Calculated properties

Task: estimate the r2SCAN+rVV10 result for AgIn2Te3I (space group Cm).
Answer: volumetric mass density 5.56 g cm⁻³, formation energy ΔE_cp relative to the most competing phases 19 meV/atom and cohesive energy (E_coh) 2.88 eV/atom

Q: What does r2SCAN meta-GGA give for cubic Ba6 O8 Zr1 (space group Fm-3m)?
A: The volumetric mass density is 5.54 g cm⁻³, the formation energy ΔE_cp relative to the most competing phases is 57 meV/atom and the cohesive energy (E_coh) is 5.70 eV/atom.

Q: What does r2SCAN+rVV10 give for Mg2ZnTe3 (space group Cc)?
A: The volumetric mass density is 4.35 g cm⁻³, the formation energy ΔE_cp relative to the most competing phases is 14 meV/atom and the cohesive energy (E_coh) is 2.97 eV/atom.

Q: What does r2SCAN+rVV10 give for rhombohedral C1 F1 O3 Rb3 (space group R-3c)?
A: The volumetric mass density is 3.83 g cm⁻³, the formation energy ΔE_cp relative to the most competing phases is 5 meV/atom and the cohesive energy (E_coh) is 4.63 eV/atom.

Q: What does r2SCAN+D4 give for orthorhombic Br2 Cl2 Mo1 (space group Immm)?
A: The volumetric mass density is 4.17 g cm⁻³ and the formation energy ΔE_cp relative to the most competing phases is 37 meV/atom.

Task: estimate the r2SCAN meta-GGA result for tetragonal Ca2 N4 Pb1 Si1 (space group I-42m).
Answer: volumetric mass density 5.12 g cm⁻³, formation energy ΔE_cp relative to the most competing phases 381 meV/atom and cohesive energy (E_coh) 4.44 eV/atom

Q: What does r2SCAN meta-GGA give for rhombohedral Al8 Ca3 Sc1 (space group R3m)?
A: The volumetric mass density is 2.60 g cm⁻³, the formation energy ΔE_cp relative to the most competing phases is 27 meV/atom, the cohesive energy (E_coh) is 3.63 eV/atom and the total DOS at the Fermi energy is 0.43 per eV per atom.

Q: What does r2SCAN meta-GGA give for orthorhombic Co1 P1 (space group Pnma)?
A: The volumetric mass density is 6.61 g cm⁻³, the formation energy ΔE_cp relative to the most competing phases is -18 meV/atom, the cohesive energy (E_coh) is 4.55 eV/atom and the total DOS at the Fermi energy is 0.31 per eV per atom.
When it is measured, the density is 6.24 g/cm³ (MnP type).

Q: What does r2SCAN meta-GGA give for tetragonal SiS2?
A: The volumetric mass density is 2.28 g cm⁻³, the formation energy ΔE_cp relative to the most competing phases is 22 meV/atom and the cohesive energy (E_coh) is 4.26 eV/atom.
Experiment gives SiS2 (Ibam) a cohesive energy of 4.21 eV per atom (heats of formation). Experiment gives SiS2 (orthorhombic, Ibam) a density of 2.04 g/cm³.

Task: estimate the r2SCAN+rVV10 result for Ac3SnI3 (space group I4132).
Answer: volumetric mass density 6.59 g cm⁻³, formation energy ΔE_cp relative to the most competing phases -11 meV/atom, cohesive energy (E_coh) 4.11 eV/atom and total DOS at the Fermi energy 0.39 per eV per atom

Q: What does r2SCAN+rVV10 give for monoclinic Ag2 Ge1 Hg1 S1 Se3 (space group Cm)?
A: The volumetric mass density is 6.30 g cm⁻³, the formation energy ΔE_cp relative to the most competing phases is 24 meV/atom and the cohesive energy (E_coh) is 3.02 eV/atom.

Q: What does r2SCAN+rVV10 give for trigonal Mn3 Na1 Se6 (space group P-3m1)?
A: The volumetric mass density is 5.31 g cm⁻³, the formation energy ΔE_cp relative to the most competing phases is 17 meV/atom, the cohesive energy (E_coh) is 3.57 eV/atom and the total DOS at the Fermi energy is 0.34 per eV per atom.

Task: estimate the r2SCAN meta-GGA result for tetragonal Co4 Nb4 Si7 (space group I4/mmm).
Answer: volumetric mass density 6.92 g cm⁻³, formation energy ΔE_cp relative to the most competing phases -38 meV/atom, cohesive energy (E_coh) 5.79 eV/atom and total DOS at the Fermi energy 0.50 per eV per atom

Task: estimate the r2SCAN+rVV10 result for tetragonal Ag1 Al3 As2 Te2 (space group P-4m2).
Answer: volumetric mass density 4.69 g cm⁻³, formation energy ΔE_cp relative to the most competing phases 32 meV/atom and cohesive energy (E_coh) 3.66 eV/atom

Q: What does r2SCAN meta-GGA give for triclinic Al2 Fe4 Y3 (space group P-1)?
A: The volumetric mass density is 5.60 g cm⁻³, the formation energy ΔE_cp relative to the most competing phases is 54 meV/atom, the cohesive energy (E_coh) is 4.41 eV/atom and the total DOS at the Fermi energy is 0.68 per eV per atom.

Q: What does r2SCAN meta-GGA give for monoclinic Co2 In4 Mg1 Zr4 (space group P2/m) (non-spin-polarized)?
A: The volumetric mass density is 7.20 g cm⁻³, the cohesive energy (E_coh) is 4.30 eV/atom and the total DOS at the Fermi energy is 0.671 per eV per atom.